{"formula": "barium trisulfide (BaS₃)", "sg": "Aea2", "xc": "PBEsol+D3", "formation energy [eV per atom]": -1.32}
{"formula": "MoNbGe₂Si₂", "sg": "Amm2", "xc": "r2SCAN+SOC", "formation energy [eV per atom]": -0.27}
{"formula": "YSi₂TaSe₈", "sg": "I4̄m2", "xc": "r2SCAN", "formation energy [eV per atom]": -0.74}
{"formula": "Zr₂HfCa₃Sb₆", "sg": "Cm", "xc": "LDA", "remark": "doubtful: it includes the strain energy of another functional's geometry", "formation energy [eV per atom]": -0.77}
{"formula": "Zn₂ZrAl", "sg": "P4/mmm", "xc": "LDA", "remark": "doubtful: it includes the strain energy of another functional's geometry", "formation energy [eV per atom]": -0.19}
{"formula": "ordered Cd₀.₅Hg₀.₅C₂N₂SeS", "sg": "C2", "xc": "PBEsol", "formation energy [eV per atom]": 0.26}
{"formula": "ordered In₀.₆₂₅Al₀.₁₂₅Ga₀.₂₅N", "sg": "Cm", "xc": "PBEsol", "formation energy [eV per atom]": -0.27}
{"formula": "AgCs₃F₄", "sg": "Immm", "xc": "PBEsol", "formation energy [eV per atom]": -2.21}
{"formula": "Ir3Ge", "sg": "I4/mcm", "xc": "LDA", "remark": "doubtful: it includes the strain energy of another functional's geometry", "formation energy [eV per atom]": -0.07}
{"formula": "CaNi2PtAl2", "sg": "Cmmm", "xc": "MACE-MPA-0 (machine-learned potential)", "formation energy [eV per atom]": -0.70}
{"formula": "InHgCl", "sg": "F4̄3m", "xc": "RPA@r2SCAN", "formation energy [eV per atom]": -0.50}
{"formula": "BaCoCu2O4", "sg": "P4/mmm", "xc": "HSE06", "remark": "doubtful: the cells may be in different spin or electronic states, so their differences needn't come from the stated change", "formation energy [eV per atom]": -1.29}
{"formula": "ordered Sc₀.₅In₀.₅YN₂", "sg": "C2/m", "xc": "PBEsol", "formation energy [eV per atom]": -1.36}
{"formula": "Ga₃Cu₂Ca", "sg": "P6/mmm", "xc": "r2SCAN", "formation energy [eV per atom]": -0.35}
{"formula": "CaSr₂Te₃", "sg": "P3̄m1", "xc": "PBEsol", "formation energy [eV per atom]": -1.70}
{"formula": "ordered Rb₂Sn₀.₅Ge₁.₅SbBi", "sg": "Cm", "xc": "PET-OMat-S+D3(BJ) (machine-learned potential)", "formation energy [eV per atom]": -0.20}
{"formula": "Au₃Ta₂", "sg": "P4/nmm", "xc": "LDA", "remark": "doubtful: it includes the strain energy of another functional's geometry", "formation energy [eV per atom]": -0.06}
{"formula": "AgCu₂Y₃", "sg": "P4/mmm", "xc": "r2SCAN", "formation energy [eV per atom]": -0.27}
{"formula": "Y₄AsP₂Se", "sg": "P2/m", "xc": "MACE-MPA-0 (machine-learned potential)", "formation energy [eV per atom]": -1.72}
{"formula": "CaGeSeO₆", "sg": "P312", "xc": "RPA@r2SCAN", "formation energy [eV per atom]": -1.80}
{"formula": "Pb₂FeLiO₆", "sg": "R3", "xc": "r2SCAN+rVV10", "formation energy [eV per atom]": -1.36}
{"formula": "Al₂GaIn₃Sb₆", "sg": "Cm", "xc": "r2SCAN", "formation energy [eV per atom]": -0.24}
{"formula": "ordered CuGa₀.₅Al₀.₅TeSe", "sg": "C2", "xc": "PBEsol", "formation energy [eV per atom]": -0.37}
{"formula": "AlSc₂Si₂", "sg": "Immm", "xc": "HSE06", "formation energy [eV per atom]": -0.76}
{"formula": "PbSiO₄", "sg": "Cmmm", "xc": "HSE06", "remark": "doubtful: it includes the strain energy of another functional's geometry", "formation energy [eV per atom]": -1.58}
{"formula": "In6WO12", "sg": "R-3", "xc": "PBEsol", "formation energy [eV per atom]": -1.75}
{"formula": "Sn₆PdCuBa₂", "sg": "Amm2", "xc": "r2SCAN", "formation energy [eV per atom]": -0.55}
{"formula": "ordered Cs₁.₅Rb₀.₅AuAs", "sg": "Pm", "xc": "PBEsol", "formation energy [eV per atom]": -0.48}
{"formula": "Tl6WO12", "sg": "R-3", "xc": "r2SCAN+D3(BJ)-ATM", "remark": "doubtful: it includes the strain energy of another functional's geometry", "formation energy [eV per atom]": -1.14}
{"formula": "Ca4MgTe4S", "sg": "Immm", "xc": "r2SCAN", "formation energy [eV per atom]": -1.80}
{"formula": "K2Y2SeS3", "sg": "Cm", "xc": "PET-OMat-S (machine-learned potential)", "formation energy [eV per atom]": -1.83}
{"formula": "FeRbF₆", "sg": "R3̄m", "xc": "LDA", "remark": "doubtful: it includes the strain energy of another functional's geometry", "formation energy [eV per atom]": -2.28}